Computed values

At the r²SCAN level, the (010) Cu<sub>2</sub>SnS<sub>3</sub> surface (Fdd2, orthorhombic) (5.7 Å thick) shows a γ<sub>surf</sub> of 0.50 J m⁻². According to HSE06, the (101) surface of Zr2Ni2Ag (P4/mbm) (8.9 Å film) (remark: doubtful: it includes the strain energy of another functional's geometry) has a γ<sub>surf</sub> of 1.95 J m⁻².